CsCd$_{4}$P$_{3}$ in P4/mmm, Sn dopant on a P site (Sn$_{\mathrm{P}}$) (4-fold site), 1 in 12 by HSE -> theoretical gap between filled and empty levels 0.000 eV, largest spin moment on one atom 0.224 μB
Ti$_{3}$Mo$_{2}$Zn, film, in (101) orientation,, about 9 Å thick ({310} on the underlying cubic axes), with V for the outermost Ti by GGA-PBEsol -> density of states within about 0.2 eV of the Fermi level 1.106 states/eV per atom